DFT results

the aqueous cleavage of the Ge-Si bond of GeH2-Si on an edge of a ten-atom cage cut from silicon and capped with H, as on a (100) face, with Si elsewhere (a cluster model of SiGe) by HF2⁻ (3 further explicit waters, etchant at 1 mol/L, direct path with no adduct) was studied in ωB97M-V/C-PCM//B3LYP-D4 (remark: this method missed its lab check; ωB97M-V's barriers for Ge and SiGe are far above those from measured etch rates), where its Gibbs energy barrier at 25 °C (largest rise from the reactants or any minimum reached first) equals 162.5 kJ/mol and its log10 of the Eyring rate per bond in s⁻¹ (25 °C, 1 mol/L of etchant) equals -15.7.
A C atom (in C2H6N; bonded to 3 H and N; 1.7 Å above the adsorbate-free surface's top heavy atom) of reacted Ti(NMe2)4 (split into C6H18N3Ti (on N and Si) and C2H6N (on Si)) on bare β-Si3N4(0001) (coverage 0.67 per nm²) was studied in HSE06 ΔSCF on r2SCAN+rVV10 geometries (remark: its lab check passed, but had no case like this; the surface is metastable, as it has a lower form; other products may be lower), where its core-level C 1s binding energy (from the vacuum level of the adsorbate-free surface, calibrated to one measured line) equals 290.38 eV.
Within hybrid DFT (HSE06), the vacancy-S pair (VAs–SAs) in zinc-blende gallium monoarsenide (in the lowest form on its migration path) (remark: a rival form or path lies close; the same calculation in r2SCAN missed its lab check) is found to have a relaxation volume (charge -2, Fermi level at the valence band top) of -9.9 Å³ and a relaxation volume (charge -2, Fermi level at the conduction band bottom) of -47.4 Å³.
An O atom (in ClCrO2; bonded to Cr; accepting an H bond from O; one of 2 alike) of the adsorbed product of the step O-H* + CrO2Cl2 → O-CrO2Cl* + HCl on α-cristobalite SiO2(101) with 4.9 single silanols per nm² (coverage 0.61 per nm²) was studied in r2SCAN ΔSCF on r2SCAN+rVV10 geometries (remark: its lab check passed, but had no case like this; the product may have lower forms), where its initial-state part of the O 1s shift (relative to the substrate's own line) equals 1.60 eV.
Within r2SCAN+rVV10, Tm-substituted Pbca Hf0.5Zr0.5O2 (antipolar orthorhombic), Tm/(all cations) = 6.25%, compensating O vacancy site fraction = 1.56% (stress-free, one quasi-random Hf15Zr15Tm2O63 cell) (remark: not checked against measurements) is found to have an energy relative to the polar Pca21 phase of -13.3 meV per formula unit.
An ordered monolayer of the phosphonic acid C18H39O3P (R-PO(OH)2 → RPO3H* + ½ H2, R = octadecyl) on bare CoSi2(111), ending in a Si-Co-Si trilayer (4.1 molecules per nm², 2 per cell) was studied in rev-vdW-DF2 (remark: not checked against measurements), where its work function of the uncoated surface equals 5.32 eV.
InGaZnO4 (space group R3m) doped with 1.4×10²¹ cm⁻³ Ce on 11.1% of the In sites (crystal with Ga and Zn in separate layers, periodic array of neutral dopants, at the undoped r2SCAN lattice, site symmetry m) was studied in DFT (r2SCAN) (remark: not checked against measurements; the cell's shape limits the site symmetry), where its mean nearest-neighbor distance of Ce equals 2.329 Å, its shortest nearest-neighbor distance of Ce equals 2.325 Å, its longest nearest-neighbor distance of Ce equals 2.332 Å, its displacement of Ce from the lattice site equals 0.06 Å and its mean nearest-neighbor distance of the replaced atom in the undoped host equals 2.188 Å.
A Co dopant on a Zr site (CoZr) in monoclinic zirconium(IV) oxide (space group P2_1/c, monoclinic) (charge 0, spin 5/2, about C1 symmetry, nucleus: Zr with 7 O at 2.05 to 2.26 Å, 3.8 Å from the atom with the most spin) was studied in hybrid DFT (HSE06) (remark: not checked against measurements), where its quadrupole coupling eQVzz/h of ⁹¹Zr equals -28.9 MHz and its field-gradient asymmetry η equals 0.48.
The band of the bend of OH bonded to Al and In (the higher in wavenumber of 2 such; one mode per cell) at the reacting site after the step O-H* + AlMe3 → O-AlMe2* + CH4 on amorphous InGaZnO4 surface model (OH coverage = 6.9 nm⁻²) (1.2 nm² cell) was studied in rev-vdW-DF2 (remark: not checked against measurements; one small patch, and a learned potential made the glass; the product may have lower forms), where its infrared intensity (per cell, field normal to the surface) equals 59 km/mol.
Within RPBE//rev-vdW-DF2, CH2CH(O)CCH adsorbed on the Rh(100) surface (remark: the same calculation in rev-vdW-DF2 missed its lab check) is found to have a formation energy (against CH4(g), H2O(g) and H2(g)) of 5.92 eV.
a shorted capacitor of wurtzite Al0.67Sc0.33N (0001) between Ru(0001) electrodes (8 cation planes thick, ordered alloy with zigzag chains of the rarer cation, hcp Ru strained to fit the film, abrupt single-domain model, with 1/3 N removed for each outermost cation at its top interface, polarized away from the top interface, at the interface that the polarization points toward) was studied in r2SCAN+rVV10 (remark: not checked against measurements), where its distance from the film's outermost cations to the electrode's first plane equals 2.53 Å, its buckling of the electrode's first plane equals 0.22 Å, its Bader charge of the nearer half of the electrode equals -4.30 e/nm², its mean Bader charge of the film's outermost N equals -2.20 e and its greatest height of the film's N beyond its outermost cations equals -0.43 Å.
Within DD-PBE0 on HSE06 geometries, the Na-N pair (NaMg–NO) in magnesium monoxide (space group Fm-3m, cubic) (charge -1, spin 1/2, about C4v symmetry, nucleus: O with 6 Mg at 2.08 to 2.13 Å, 3.01 Å from the atom with the most spin, mean of 4 alike) is found to have an isotropic ¹⁷O hyperfine coupling a of 1.77 MHz, an axial ¹⁷O hyperfine coupling b (A∥ = a + 2b) of -0.15 MHz, a quadrupole coupling eQVzz/h of ¹⁷O of 0.34 MHz and a net spin on the atom (in its Voronoi cell) of -0.001 electrons.
Within r2SCAN ΔSCF on HSE06 geometries, a C atom (bonded to 4 Si at 1.84 to 1.93 Å; 2.1 Å from the defect's centre; 2.9 Å into the 4H-SiC from the interface) at interstitial H (charge -1; 1.7 Å into the 4H-SiC from the interface) in a stack of SiO2 on 4H-SiC(1-100) (remark: atoms' shifts narrowly missed their lab check; one small model of the interface) is found to have a core-level C 1s binding-energy shift (relative to the same atom without the defect) of -0.65 eV.
Within transition-state theory on r2SCAN+rVV10, the reaction Y-O + NH3 → Y-NH2 + H-O of one molecule with one Y-O bond in amorphous phase of Y2O3 (at one 2.44 Å bond picked as typical, with the attacked Y bonded to 6 O, and the leaving O to 4 Y at angles of 100°, 106° and 142° to the bond) (remark: not checked against measurements; a learned potential made the glass; other bonds change too; may be several orders of magnitude too high; the search is unsure in glasses with a metal; includes the molecule's move from another atom, where it may react more easily; the attacked bond doesn't fully break; no tunnelling or back reaction) is found to have a log10 of the rate constant in s⁻¹ (once the molecule is beside the bond, 25 °C) of -10.6.
The reaction SiH3CH3(g) + H* → SiH2CH3* + H2(g) (exchange with a surface group; the two bonds swap partners) at a surface Sn atom next to Ge on H-covered Ge(001)-2×1 (2.56 nm² cell) was studied in ωB97M-V//r2SCAN+rVV10 (remark: not checked against measurements; a lower path may exist), where its activation barrier (from the adsorbed state) equals 2.45 eV, its transition-state energy (relative to the separated reactants) equals 2.13 eV, its reverse barrier (from the adsorbed products) equals 2.49 eV and its overall barrier (largest rise from any state to a later one, desorption included) equals 2.45 eV.
An O atom (bonded to 2 Ga and 1 Zn; 2.92 Å from the defect) at an O vacancy (charge 0; the missing O was bonded to 3 Ga; nearest metals Ga at 1.4 Å, Ga at 1.5 Å, Ga at 2.8 Å, Ga at 3.4 Å and Ga at 3.6 Å) in amorphous ternary oxide containing gallium and zinc in a mole ratio of 2 to 1 was studied in LAK on r2SCAN geometries (remark: such values missed their lab check; a learned potential made the glass; includes a lasting rearrangement of the glass), where its quadrupole coupling C_Q of ¹⁷O equals 5.37 MHz.
A free-standing [10-10] NW (diameter 0.56 nm) of Al3Ir (space group P6_3/mmc, hexagonal) (12 atoms per repeat, as Al9Ir3) was studied in DFT (r2SCAN) (remark: partly reconstructed from the ideal cut), where its mean change in bond length on relaxing from the ideal cut equals 1.0 % and its largest distance between nuclei across the wire equals 4.8 Å.
Within transition-state theory with Eckart tunneling on PW6B95-D3(BJ)//ωB97X-D3(BJ), the bimolecular gas-phase exchange MoF5 + BCl3 → MoClF4 + BCl2F (remark: not checked against measurements; overstated, as the saddle lies below the reactants) is found to have a log10 of the rate constant in cm³ molecule⁻¹ s⁻¹ (100 °C, high-pressure limit) of -13.6, a log10 of the rate constant in cm³ molecule⁻¹ s⁻¹ (200 °C, high-pressure limit) of -13.8, a log10 of the rate constant in cm³ molecule⁻¹ s⁻¹ (300 °C, high-pressure limit) of -14.0 and a log10 of the rate constant in cm³ molecule⁻¹ s⁻¹ (400 °C, high-pressure limit) of -14.1.
Pd diffusing by the vacancy mechanism in Ti2AlC (space group P6_3/mmc, hexagonal) (on Al's site, paired with a vacancy of Al) was studied in optB86b-vdW on r2SCAN geometries (remark: the same calculation in r2SCAN missed its lab check), where its activation energy of diffusion at a fixed vacancy concentration equals 0.71 eV.
A Zn atom (neighbours O at 1.96, 1.97 and 1.98 Å; H at 1.64 Å; nearest metal Zn at 2.73 Å; 1.64 Å from the defect) at an O vacancy holding two H (charge 0; as two H on metals; the missing O was bonded to 1 Ga and 3 Zn; nearest metals Zn at 1.9 Å, Zn at 2.0 Å, Zn at 2.5 Å, Ga at 3.2 Å and Zn at 3.3 Å) in amorphous oxide with a metal composition of In:Ga:Zn = 2:1:3 was studied in HSE06 on r2SCAN geometries (remark: such values missed their lab check; a learned potential made the glass), where its quadrupole coupling C_Q of ⁶⁷Zn equals -11.1 MHz and its field-gradient asymmetry η equals 0.66.
Within rev-vdW-DF2, free-standing 2H-MoSe2 ML with Mn at one Mo site and an H atom adsorbed beside it (remark: the same atoms are lower as another defect; not checked against measurements) is found to have a formation energy when neutral (from α-Mn, H2 gas and bcc Mo) of 2.48 eV.
A neutral Pb atom on Ge's site in clean Ge(001)-2×1 (1.28 nm² cell) was studied in rev-vdW-DF2//r2SCAN+rVV10 (remark: r2SCAN+rVV10 missed its lab check), where its segregation energy from the ninth atomic layer to the top atomic layer (negative if favourable) equals -1.17 eV, its segregation energy from the ninth atomic layer to the second atomic layer (negative if favourable) equals -0.51 eV, its segregation energy from the ninth atomic layer to the third atomic layer (between the dimer rows) (negative if favourable) equals -0.30 eV, its segregation energy from the ninth atomic layer to the fourth atomic layer (between the dimer rows) (negative if favourable) equals -0.18 eV and its segregation energy from the ninth atomic layer to the sixth atomic layer (negative if favourable) equals -0.06 eV.
Within RPBE, Cu in place of Ir at the metastable CSL interface of IrAl (110) and O-terminated α-quartz-structured SiO2 (0001) (one solute atom per 1.27 nm², matched at 10:6 surface cells, rotated by 0°, SiO2 strained by 1.4% and -0.6%) (remark: the same calculation in r2SCAN missed its lab check; an idealized interface, with no sites tried inside the SiO2; the partner has distorted; the clean interface may be only metastable; the conductor would break within itself first; the fracture surfaces are metastable; the bare oxygen-rich face may have a lower form) is found to have a Rice-Wang change in the work of separation per solute atom (negative if embrittling) (solute on the IrAl fracture surface) of 0.26 eV.
Within r2SCAN+rVV10, a free-standing (001) film of 6 cation layers cut from monoclinic (P21/c) Hf0.5Zr0.5O2 (Hf and Zr in alternate planes, 2×1 cell, bare, doped with 1 Ce for Hf per 53 Å² cell, dopants in the second cation layer at the face with the lower vacuum level before doping) (remark: this method missed its lab check) is found to have a segregation energy from the film's middle (negative if favorable) of -0.013 eV per Ce.